{"compound": "Na2PdSiP2", "space_group": "Ibam", "method": "r2SCAN", "field gradient Vzz (Na) [×10²¹ V/m²]": 1.10, "field gradient's asymmetry (Na)": 0.42, "quadrupole coupling size (Na) [MHz]": 2.75, "highest NQR line (Na) [MHz]": 1.42, "field gradient Vzz (Si) [×10²¹ V/m²]": 0.66, "field gradient's asymmetry (Si)": 0.22}
{"compound": "hexagonal LaMg3Bi3", "space_group": "P6_3/m, hexagonal", "method": "r2SCAN+rVV10 shifted to the HSE06 gap", "computed onset above band gap [eV]": 0.36, "onset of direct absorption at 10 per μm [eV]": 1.23, "direct absorption at 589 nm [per μm]": 49, "efficiency of an ideal solar cell 0.5 μm thick by direct absorption [%]": 19.4}
{"compound": "orthorhombic Sc5SbTe4", "space_group": "Immm, orthorhombic", "method": "r2SCAN+rVV10", "reflectance (450 nm) [%]": 29, "reflectance (550 nm) [%]": 25, "reflectance (633 nm) [%]": 25, "reflectance (650 nm) [%]": 25}
{"compound": "tetragonal SrRu2Sb2", "space_group": "I4/mmm, tetragonal", "system": "99Ru Mössbauer effect", "method": "r2SCAN", "isomer shift against Ru metal (Ru) [mm/s]": -0.69, "quadrupole coupling (Ru) [mm/s]": -0.02, "field gradient Vzz (Ru) [×10²¹ V/m²]": -0.23, "field gradient's asymmetry (Ru)": 0.00}
{"compound": "Ba2Pd4In3Sn", "space_group": "P-4m2", "method": "r2SCAN", "interband ε2 (0.5 eV)": 83, "interband ε2 (0.75 eV)": 47, "interband ε2 (1 eV)": 40, "interband ε2 (1.25 eV)": 29, "interband ε2 (1.5 eV)": 22, "interband ε2 (2 eV)": 10}
{"compound": "Ba2SnGe", "space_group": "P21/m", "method": "r2SCAN", "reflectance (450 nm) [%]": 46, "reflectance (550 nm) [%]": 41, "reflectance (633 nm) [%]": 42, "reflectance (650 nm) [%]": 41}
{"compound": "La6NiSn2", "space_group": "Fm-3m", "method": "r2SCAN", "nearest neighbours (La–Ni) [Å]": 2.66, "nearest neighbours (La–Sn) [Å]": 3.67}
{"compound": "triclinic KMnFe2Br8", "space_group": "P1, triclinic", "method": "HSE06", "computed least direct gap [eV]": 1.48}
{"compound": "monoclinic Ca2Y3Sn4", "space_group": "P2_1/c, monoclinic", "method": "r2SCAN", "mean Bader basin volume (Ca) [Å³]": 16.4, "mean Bader basin volume (Y) [Å³]": 18.4, "mean Bader basin volume (Sn) [Å³]": 44.3}
{"compound": "tetragonal ordered Ba0.5Sr0.5Ga", "space_group": "P4/mmm, tetragonal", "method": "r2SCAN", "absorption of a small sphere in water (400 to 700 nm) [μm²/μm³]": 28, "absorption of a small sphere in water (700 to 1350 nm) [μm²/μm³]": 7.0}
{"compound": "tetragonal Mo2Si", "space_group": "I4/mcm, tetragonal", "method": "r2SCAN", "bulk modulus [GPa]": 260}
{"compound": "rhombohedral Pt2Te2Se", "space_group": "R-3m, rhombohedral", "method": "r2SCAN+rVV10", "states at Fermi level with spin-orbit coupling [per eV per atom]": 0.27}
{"compound": "hexagonal Y3CuGa3Ge2", "space_group": "P-62m, hexagonal", "method": "r2SCAN", "computed band gap [eV]": 0.00}
{"compound": "CoPuF6", "space_group": "R-3", "method": "r2SCAN+U", "nearest neighbours (Co–F) [Å]": 2.03, "nearest neighbours (Pu–F) [Å]": 2.17}
{"compound": "triclinic C15H13N3O5", "space_group": "P-1, triclinic", "method": "r2SCAN+rVV10", "mean Bader charge (C) [e]": 0.23, "mean Bader charge (H) [e]": 0.19, "mean Bader charge (O) [e]": -0.94, "mean Bader charge (N) [e]": -0.44}
{"compound": "monoclinic Rb2K2V2O7", "space_group": "C2/m, monoclinic", "method": "r2SCAN", "formation energy [eV/atom]": -2.45}
{"compound": "trigonal TlSrPuBr6", "space_group": "P-31c, trigonal", "method": "r2SCAN+U", "other spins edge below the valence band top [eV]": 0.48, "other spins edge above the conduction band bottom [eV]": 1.68}
{"compound": "monoclinic Rb3PdF6", "space_group": "P2_1/c, monoclinic", "method": "HSE06", "computed least direct gap [eV]": 3.03}
{"compound": "tetragonal ordered Zr0.5Ti1.5Mn", "space_group": "P4/mmm, tetragonal", "method": "r2SCAN", "wavelength (dip in reflectance) [nm]": 450, "reflectance (dip in reflectance) [%]": 53}
{"compound": "(NH4)2FeF5·H2O", "space_group": "Pbcn", "method": "r2SCAN+U+rVV10", "mean spins with what they induce (Fe) [μB]": 5}
{"compound": "PdIn2", "space_group": "I4/mcm", "method": "r2SCAN", "resistivity times mean free path along worst axis [×10⁻¹⁶ Ω m²]": 13.2}
{"compound": "tetragonal Au2CuAl", "space_group": "I-4m2, tetragonal", "method": "r2SCAN", "field gradient Vzz (Cu) [×10²¹ V/m²]": 0.85, "field gradient's asymmetry (Cu)": 0.00, "quadrupole coupling size (Cu) [MHz]": 4.55, "highest NQR line (Cu) [MHz]": 2.27, "field gradient Vzz (Al) [×10²¹ V/m²]": 0.53, "field gradient's asymmetry (Al)": 0.00}
{"compound": "orthorhombic TiFeCoZn", "space_group": "Pmmm, orthorhombic", "method": "r2SCAN", "plasma frequency [eV]": 2.11, "rms Fermi velocity [×10⁵ m/s]": 2.78, "resistivity times mean free path [×10⁻¹⁶ Ω m²]": 33.8, "lowest plasma frequency [eV]": 1.83, "highest plasma frequency [eV]": 2.29, "resistivity times mean free path along best axis [×10⁻¹⁶ Ω m²]": 29.3}
{"compound": "tetragonal CeAl4C4", "space_group": "I4/m, tetragonal", "method": "HSE06", "computed band gap [eV]": 0.77}